First-principles data

HSE06 gives Sn substituting for P (site 3 of 3) in Ga6Al2N5P3 (space group Cm) (1 in 6) (remark: doubtful: the k-mesh, or the interpolation on it, may be too coarse) a density of states N(E) averaged over approximately EF ± 0.4 eV of 0.036 states/eV per atom.

r2SCAN gives the (11-20) surface plane of Sr2Au2PAs (space group P-6m2, No. 187) (11.0 Å slab) a nearest-neighbor distance averaged over all atoms of 2.697 Å, a slab thickness between the outermost nuclei of 9.472 Å and a minimum interatomic distance of 2.410 Å.

HSE06 predicts that SrZn2GeSi (space group I4mm, No. 107) has a density of states N(E) averaged over approximately EF ± 0.4 eV of 0.158 states/eV per atom.

r2SCAN gives the (110) surface plane of SnTe3 (space group P4/mmm, No. 123) (15.7 Å slab) a nearest-neighbor distance averaged over all atoms of 3.078 Å, a slab thickness between the outermost nuclei of 12.69 Å and a minimum interatomic distance of 3.019 Å.

r2SCAN predicts that Ga incorporated on the Mn sublattice in CsLiMnTe2 (space group I-4m2, No. 119) (site fraction 1/5) (remark: not the ground state) has a substitution energy E_sub of 1.08 eV.

AM05 predicts that Te incorporated on the Se sublattice in MgPbSSe (space group P2/m, No. 10) (site fraction 1/8) has a calculated widest band gap in the vicinity of the Fermi level of 0.846 eV and a calculated energy separation between the highest filled and lowest empty states of 0.846 eV.

r2SCAN gives RuPt (space group P4/mmm, No. 123) a calculated band gap of 0.00 eV.

PBEsol gives Gd substituting for Nb in NbIr (space group P4/mmm) (1 in 16) a density of states N(E) averaged over approximately EF ± 0.4 eV of 0.810 states/eV per atom, a spin polarization near EF of 0.15 %, a total spin magnetic moment of the cell of 7.106 Bohr magnetons and a largest on-site spin moment of 6.897 Bohr magnetons.

LDA (VWN) predicts that the (010) surface of MgZn4O5 (space group Immm) (4.3 Å film) (remark: doubtful: it includes the strain energy of another functional's geometry) has a specific surface energy of 1.03 J m⁻².

r2SCAN+D3(BJ) gives H incorporated on the O sublattice (site 3 of 3) in tantalum(V) oxide (space group Cmmm, No. 65) (doped with 10% hydrogen) a total spin magnetic moment of the cell of 0.920 Bohr magnetons and a largest on-site spin moment of 0.172 Bohr magnetons.

r2SCAN+SOC predicts that the (101) surface plane of ordered Ta2Ge0.5Si0.5 (space group P4/mcc, No. 124) (5.9 Å slab) has a density of states N(E) averaged over approximately EF ± 0.2 eV of 0.818 states/eV per atom.

LDA+SOC gives a (100)-oriented film of ScTe4 (about 13 Å thick, with sulfur in place of the outermost tellurium) a calculated band gap of 0.00 eV.

LDA gives a neutral P vacancy in Ga4PAs2Sb (space group Amm2, No. 38) (supercell size: 32 atoms, reference: pure elements) (remark: doubtful: it includes the strain energy of another functional's geometry) a formation energy of 3.45 eV.

rev-vdW-DF2 gives a neutral Ru interstitial in Ta2RuCoSi2 (space group R-3m) (24-atom cell) a density of states N(E) averaged over approximately EF ± 0.4 eV of 0.522 states/eV per atom.

PBEsol predicts that the (11-20) surface plane of TiNb3C2P2 (space group P3m1, No. 156) (6.5 Å slab) has a specific surface energy of 2.80 J m⁻².

PBEsol predicts that Zr2MoAu (space group P4/mmm, No. 123) has a formation enthalpy of -0.36 eV per atom.

r2SCAN predicts that the (10-10) surface plane of Sc3Ru3BP2 (space group P-62m, No. 189) (16.9 Å slab) has a specific surface energy of 2.18 J m⁻².

r2SCAN predicts that a neutral Zr vacancy (14-fold site) in Zr5Al2Sn (space group Fmmm) (32-atom cell) has a density of states N(E) averaged over approximately EF ± 0.4 eV of 0.977 states/eV per atom.

r2SCAN predicts that Zr incorporated on the vanadium sublattice (12-fold site) in V3Mo3B4 (space group C2, No. 5) (site fraction 1/9) has a substitution energy E_sub of 1.67 eV.

PBEsol predicts that the (010) surface plane of Sr2N2Cl (space group C2/c, No. 15) (4.1 Å slab) has a calculated band gap of 0.00 eV.

PBEsol gives Bi incorporated on the Sn sublattice in zeta-Cu10Sn3 (space group P63/m, No. 176) (site fraction 1/6) a substitution energy E_sub of 1.07 eV.

PBEsol gives the (110) surface plane of Nb2Mo2CN3 (space group P2/m, No. 10) (12.7 Å slab) a specific surface energy of 2.61 J m⁻².

AM05 gives W2Co (space group I4/mcm, No. 140) (remark: doubtful: it includes the strain energy of another functional's geometry) a formation enthalpy of -0.02 eV per atom.

r2SCAN predicts that a (100)-oriented film of RuZn3 (about 7 Å thick, with silver in place of the outermost zinc) (remark: doubtful) has a work function φ of 4.44 eV.

r2SCAN+D3(BJ) gives As incorporated on the Se sublattice (site 3 of 5) in Mo3VSe7Te (space group Cm, No. 8) (site fraction 1/28) a density of states N(E) averaged over approximately EF ± 0.4 eV of 0.415 states/eV per atom.

PBEsol gives strontium nitride hydride (space group P-3m1, No. 164) a bulk modulus K of 41 GPa.

r2SCAN gives a neutral Yb vacancy in YbPb (space group P4/mmm, No. 123) (32-atom host supercell) an average outward movement of the atoms coordinating the defect site of -0.066 Å and a displacement d_max of the most displaced host atom of 0.208 Å.

WC predicts that Zr3TiNb2Sb2 (space group I4mm, No. 107) (remark: doubtful: it includes the strain energy of another functional's geometry) has a formation enthalpy of -0.40 eV per atom.

HSE06 predicts that a (11-20) film of YHf2N3 (about 10 Å thick (on the ordered crystal's own axes)) has a work function φ of 2.85 eV.

PBEsol+DMFT gives molybdenum mononitride (space group P63/mmc, No. 194) a max. long-lived d moment (PM state) of 0.080 Bohr magnetons and a highest instantaneous on-site magnetic moment of the d electrons of 1.669 Bohr magnetons.

HSE03 gives Hg incorporated on the Cd sublattice in CdPdPt2O6 (space group Cmmm, No. 65) (site fraction 1/4) a calculated widest band gap in the vicinity of the Fermi level of 1.694 eV and a calculated energy separation between the highest filled and lowest empty states of 1.694 eV.

vdW-DF3-opt2 predicts that AgGa2Se4 (space group P-42m, No. 111) has a density of states N(E) averaged over approximately EF ± 0.4 eV of 0.428 states/eV per atom.